At the r²SCAN+rVV10 level, a surface Al atom (bonded to 6 Ni and 2 Al, and to Cl of the adsorbate; 0.2 Å above the adsorbate-free surface's top heavy atom) beside intact adsorbed AlMe2Cl on clean (110)-oriented NiAl surface (surface coverage 1.08 nm⁻²) shows a shortest Al-Ni bond distance of 2.51 angstrom, a distance from Al to its farthest bonded Ni neighbor of 2.69 angstrom, a shortest Al–Al bond length of 2.87 angstrom, a d_max(Al–Al) of 2.90 angstrom and a d(Al–Cl_ads) of 2.34 angstrom.